r²SCAN gives tetragonal Sc$_{5}$Ir$_{4}$Ag in P4/mmm a states at the Fermi level of 0.27 per eV per atom.

r²SCAN gives rhombohedral Fe$_{3}$Co$_{8}$Ga$_{5}$ in R$\bar{3}$m a mean Bader charge (Fe) of 0.36 e, a mean Bader charge (Co) of -0.29 e and a mean Bader charge (Ga) of 0.25 e.

r²SCAN predicts that orthorhombic Cu$_{4}$ZnFeGe$_{2}$S$_{8}$ in Amm2 has a distance to the next valence band of its spin of 0.00 eV.

r²SCAN+U predicts that monoclinic CuZn$_{3}$W$_{4}$O$_{16}$ in P2 has a magnetic moment of 0.04 μB/atom.